First-principles data

[r²SCAN+U] Y3Fe4GaO12 (I-42d): largest atomic magnetic moment = 3.99 Bohr magnetons, saturation magnetization = 0.00 T, min(E_non-FM) − EFM = -160 meV per magnetic atom; vs expt.: Y3Fe4GaO12 (garnet, Ia-3d): saturation magnetisation 0.0452 T
[DFT (r2SCAN)] vanadium arsenide (VAs) (Cmcm): largest atomic magnetic moment = 1.56 Bohr magnetons, saturation magnetization = 0.00 T, abs((N_↑ − N_↓)/(N_↑ + N_↓)) at EF = 0.00 %, min(E_non-FM) − EFM = -92 meV per magnetic atom
[DFT (r2SCAN)] Ni4Ta2O9 (P-3c1): largest atomic magnetic moment = 1.63 Bohr magnetons, saturation magnetization = 0.00 T, min(E_non-FM) − EFM = -13 meV per magnetic atom
[r²SCAN+U+rVV10] nickel perchlorate (Ni(ClO4)2) (R-3) (remark: the magnetic order is undecided): largest atomic magnetic moment = 1.74 Bohr magnetons, saturation magnetization = 0.17 T, min(E_non-FM) − EFM = 0.0 meV per magnetic atom